Crystal; Symmetry; Method; Result
TiF3; Cmmm; r²SCAN+U; "B/G ratio 2.61; longitudinal acoustic velocity 7.52 km/s; sound velocity v_T (shear mode) 3.79 km/s; Debye velocity 4.25 km/s; Debye temperature 509 K; minimum lattice thermal conductivity 1.4 W/(m·K)"
Ag8AuZn2; C2/m; r2SCAN meta-GGA; "bare conduction-electron plasma energy E_p 8.07 eV; lowest of the three principal unscreened plasma energies 7.52 eV; quasi-static Q_LSPR (−ε_1/ε_2) at 633 nm 6.7; solar-weighted absorptance of an optically thick sample 11 %; visible light transmittance of a 10 nm film 53 %; spectral width of the hyperbolic regime 0.00 eV"